Relaxed structures from a DFT study of the aqueous cleavage of the Si-H bond of SiH2(GeH3)-H (a cluster model of SiGe) by OH⁻ with N(CH3)4⁺; 3 further explicit waters, its parts already together

They can include metastable forms and fragments. Learned potentials proposed many of the starting structures.

The reactants' complex (4 C, 1 Ge, 25 H, 1 N, 4 O and 1 Si atoms, singlet), relaxed in B3LYP-D4 in a continuum of water:
36
pbc="F F F"
Ge -2.91 0.783 1.586
Si -3.532 -1.314 0.627
H -4.504 -2.006 1.514
O 2.189 0.237 2.532
C 1.191 -0.966 -2.76
N 0.406 -0.11 -1.814
C -1.018 -0.029 -2.274
C 0.456 -0.71 -0.44
C 0.995 1.268 -1.775
O 3.987 -0.072 0.669
O 0.858 2.373 1.814
O 0.277 -1.507 2.893
H -2.019 1.595 0.625
H -4.164 1.624 1.904
H -2.132 0.573 2.902
H -4.169 -1.106 -0.699
H -2.346 -2.189 0.451
H 2.62 0.424 3.378
H 2.228 -1.012 -2.408
H 1.145 -0.515 -3.759
H 0.746 -1.968 -2.772
H -1.437 -1.042 -2.293
H -1.575 0.601 -1.57
H -1.035 0.412 -3.278
H -0.113 -0.068 0.24
H 0.012 -1.711 -0.481
H 1.502 -0.764 -0.123
H 0.407 1.877 -1.08
H 0.958 1.691 -2.786
H 2.033 1.192 -1.429
H 3.782 0.605 0.008
H 3.289 0.059 1.4
H 1.366 1.539 2.099
H 0.025 2.043 1.447
H 1.021 -0.825 2.766
H -0.537 -0.983 2.886

The products' complex (4 C, 1 Ge, 25 H, 1 N, 4 O and 1 Si atoms, singlet), relaxed in B3LYP-D4 in a continuum of water:
36
pbc="F F F"
Ge -1.154 2.212 -2.349
Si 0.087 3.083 -0.477
H -3.734 -0.987 -0.409
O -0.193 2.294 0.892
C 1.218 -2.668 -1.546
N 0.977 -1.644 -0.479
C 1.763 -0.406 -0.789
C 1.41 -2.191 0.847
C -0.484 -1.31 -0.429
O 1.428 1.233 2.619
O -2.396 1.125 1.624
O -0.792 -0.29 3.454
H -2.594 1.792 -1.959
H -1.305 3.257 -3.486
H -0.511 0.965 -3.003
H -0.274 4.538 -0.409
H 1.529 3.06 -0.887
H -3.539 -0.444 -0.906
H 0.635 -3.565 -1.307
H 0.897 -2.25 -2.508
H 2.289 -2.902 -1.57
H 1.572 0.331 -0.002
H 2.827 -0.669 -0.819
H 1.435 -0.019 -1.76
H 0.828 -3.096 1.057
H 1.222 -1.43 1.613
H 2.479 -2.427 0.794
H -1.041 -2.224 -0.194
H -0.785 -0.917 -1.406
H -0.642 -0.555 0.348
H 0.846 1.695 1.929
H 1.664 1.924 3.256
H -1.569 1.598 1.279
H -2.694 0.567 0.891
H 0.043 0.189 3.25
H -1.439 0.128 2.842

An intermediate (4 C, 1 Ge, 25 H, 1 N, 4 O and 1 Si atoms, singlet), relaxed in B3LYP-D4 in a continuum of water:
36
pbc="F F F"
Ge -2.967 1.555 1.491
Si -0.221 2.369 1.369
H -0.806 3.721 1.528
O 1.479 2.805 1.166
C -1.832 -2.934 -0.202
N -0.622 -2.068 -0.387
C 0.483 -2.872 -1.003
C -0.176 -1.546 0.946
C -0.964 -0.92 -1.288
O 2.269 3.125 -1.423
O 2.646 0.444 -1.89
O 3.038 0.471 0.924
H -3.369 0.019 1.662
H -3.914 1.843 0.237
H -3.966 2.124 2.602
H -0.305 1.695 0.061
H -0.119 1.548 2.598
H 1.847 3.416 1.824
H -2.148 -3.305 -1.184
H -1.564 -3.77 0.455
H -2.625 -2.328 0.253
H 0.139 -3.251 -1.972
H 0.723 -3.704 -0.331
H 1.355 -2.221 -1.134
H -0.989 -0.948 1.373
H 0.717 -0.928 0.798
H 0.053 -2.4 1.594
H -1.772 -0.343 -0.824
H -0.072 -0.295 -1.408
H -1.285 -1.323 -2.255
H 1.535 3.542 -1.898
H 1.973 3.084 -0.477
H 2.509 1.422 -1.833
H 3.458 0.334 -2.407
H 2.965 0.34 -0.045
H 2.529 1.297 1.078

An intermediate (4 C, 1 Ge, 25 H, 1 N, 4 O and 1 Si atoms, singlet), relaxed in B3LYP-D4 in a continuum of water:
36
pbc="F F F"
Ge -3.097 1.356 0.708
Si -3.366 -0.775 -0.362
H -0.496 -2.468 0.589
O -1.973 -1.435 -0.94
C 0.039 1.458 -2.051
N 1.203 1.106 -1.174
C 0.744 1.006 0.25
C 1.773 -0.211 -1.606
C 2.254 2.168 -1.288
O 1.965 -2.857 0.793
O -0.829 -1.279 2.776
O 1.974 -1.188 3.074
H -4.477 1.872 1.183
H -2.502 2.427 -0.229
H -2.19 1.291 1.958
H -4.03 -1.686 0.613
H -4.282 -0.592 -1.519
H -1.318 -1.874 -0.26
H -0.364 2.423 -1.723
H 0.391 1.52 -3.087
H -0.72 0.675 -1.948
H -0.016 0.221 0.314
H 1.605 0.751 0.878
H 0.322 1.972 0.548
H 2.101 -0.123 -2.649
H 2.622 -0.452 -0.956
H 0.994 -0.975 -1.511
H 2.577 2.228 -2.334
H 3.097 1.895 -0.642
H 1.82 3.122 -0.967
H 2.062 -3.789 1.041
H 0.972 -2.729 0.683
H -1.235 -0.425 2.556
H -0.731 -1.745 1.891
H 0.994 -1.113 3.093
H 2.119 -1.775 2.3
